Calculated properties

Within PBEsol, a neutral native In interstitial in indium monotelluride (InTe) (Fm-3m, No. 225) (32-atom simulation cell, In-rich chemical potentials) is found to have a defect formation enthalpy ΔH_f of 1.91 eV.
Within PBE+D3(BJ), a neutral Nb vacancy in 1T-niobium disulfide (P-3m1, No. 164) (in-plane strain: +1% biaxial, plane: (0001), cell size: 27 atoms, μ_Nb at the Nb-rich limit) is found to have a defect formation enthalpy ΔH_f of 4.35 eV.
A neutral Cu interstitial in ZnAlInSe4 (I-4) (35-atom cell, from the pure elements) was studied in MACE-MPA-0 (machine-learned potential), where its defect formation enthalpy ΔH_f equals 0.18 eV.
A neutral Al antisite on the Ga site (site 1 of 2) in ordered In0.25Ga0.5Al0.25Sb (R3m, No. 160) (32-atom supercell, referenced to the pure elements) was studied in AM05 (remark: doubtful: it includes the strain energy of another functional's geometry), where its defect formation enthalpy ΔH_f equals 0.09 eV.